Simulation summary

Task: estimate the r2SCAN + Boltzmann transport result for SrAg$_{2}$Ge$_{2}$ (I4/mmm, No. 139) (remark: this method missed its lab check).
Answer: ρ$_{a}$(373 K), phonon-limited 20.1 micro-ohm cm, phonon-limited electrical resistivity along c at 373 K 11.6 micro-ohm cm and direction-averaged phonon-limited resistivity at 373 K 16.2 micro-ohm cm

Q: What does r2SCAN + SOC + Boltzmann transport give for TiPt$_{8}$ (I4/mmm, No. 139) (remark: the same calculation in r2SCAN missed its lab check)?
A: The ρ$_{a}$(373 K), phonon-limited is 25.1 micro-ohm cm, the phonon-limited electrical resistivity along c at 373 K is 20.4 micro-ohm cm and the direction-averaged phonon-limited resistivity at 373 K is 23.3 micro-ohm cm.

Task: estimate the RPBE + Boltzmann transport result for SrPd$_{5}$ (P6/mmm, No. 191) (remark: the same calculation in r2SCAN missed its lab check).
Answer: ρ$_{a}$(373 K), phonon-limited 30.5 micro-ohm cm, phonon-limited electrical resistivity along c at 373 K 23.6 micro-ohm cm and direction-averaged phonon-limited resistivity at 373 K 27.8 micro-ohm cm

Task: estimate the RPBE + Boltzmann transport result for ScCo2Si2 (I4/mmm) (remark: the same calculation in r2SCAN missed its lab check).
Answer: ρ$_{a}$(373 K), phonon-limited 31.1 micro-ohm cm, phonon-limited electrical resistivity along c at 373 K 14.7 micro-ohm cm and direction-averaged phonon-limited resistivity at 373 K 22.7 micro-ohm cm

Q: What does PBEsol + Boltzmann transport give for CaCu$_{2}$Si$_{2}$ (I4/mmm, No. 139) (remark: the same calculation in r2SCAN missed its lab check)?
A: The ρ$_{a}$(373 K), phonon-limited is 12.4 micro-ohm cm, the phonon-limited electrical resistivity along c at 373 K is 8.68 micro-ohm cm and the direction-averaged phonon-limited resistivity at 373 K is 10.8 micro-ohm cm.

Q: What does r2SCAN + Boltzmann transport give for LuNi$_{2}$Ge$_{2}$ (I4/mmm, No. 139) (remark: this method missed its lab check)?
A: The ρ$_{a}$(373 K), phonon-limited is 38.8 micro-ohm cm, the phonon-limited electrical resistivity along c at 373 K is 19.8 micro-ohm cm and the direction-averaged phonon-limited resistivity at 373 K is 29.4 micro-ohm cm.

Q: What does r2SCAN + Boltzmann transport give for Ni$_{5}$Al$_{3}$ (Cmmm, No. 65) (with b the longer of the a and b axes) (remark: this method missed its lab check)?
A: The ρ$_{a}$(373 K), phonon-limited is 14.2 micro-ohm cm, the phonon-limited electrical resistivity along b at 373 K is 24.2 micro-ohm cm, the phonon-limited electrical resistivity along c at 373 K is 14.2 micro-ohm cm and the direction-averaged phonon-limited resistivity at 373 K is 16.5 micro-ohm cm.

Task: estimate the RPBE + Boltzmann transport result for Ta$_{3}$B$_{2}$ (P4/mbm, No. 127) (remark: the same calculation in r2SCAN missed its lab check).
Answer: ρ$_{a}$(373 K), phonon-limited 15.9 micro-ohm cm, phonon-limited electrical resistivity along c at 373 K 9.39 micro-ohm cm and direction-averaged phonon-limited resistivity at 373 K 12.9 micro-ohm cm

Q: What does PBEsol + Boltzmann transport give for Ni$_{3}$Sn (Pmmn, No. 59) (with b the longer of the a and b axes) (remark: the same calculation in r2SCAN missed its lab check)?
A: The ρ$_{a}$(373 K), phonon-limited is 8.40 micro-ohm cm, the phonon-limited electrical resistivity along b at 373 K is 11.6 micro-ohm cm, the phonon-limited electrical resistivity along c at 373 K is 9.33 micro-ohm cm and the direction-averaged phonon-limited resistivity at 373 K is 9.61 micro-ohm cm.

Q: What does r2SCAN + Boltzmann transport give for CaNi$_{2}$Si$_{2}$ (I4/mmm, No. 139) (remark: this method missed its lab check)?
A: The ρ$_{a}$(373 K), phonon-limited is 17.6 micro-ohm cm, the phonon-limited electrical resistivity along c at 373 K is 15.8 micro-ohm cm and the direction-averaged phonon-limited resistivity at 373 K is 16.9 micro-ohm cm.

Task: estimate the RPBE + Boltzmann transport result for CaAg2Ge2 (I4/mmm) (remark: the same calculation in r2SCAN missed its lab check).
Answer: ρ$_{a}$(373 K), phonon-limited 23.2 micro-ohm cm, phonon-limited electrical resistivity along c at 373 K 11.5 micro-ohm cm and direction-averaged phonon-limited resistivity at 373 K 17.4 micro-ohm cm

Task: estimate the RPBE + Boltzmann transport result for Pt$_{2}$CuIn (P4/mmm, No. 123) (remark: the same calculation in r2SCAN missed its lab check).
Answer: ρ$_{a}$(373 K), phonon-limited 14.0 micro-ohm cm, phonon-limited electrical resistivity along c at 373 K 8.12 micro-ohm cm and direction-averaged phonon-limited resistivity at 373 K 11.3 micro-ohm cm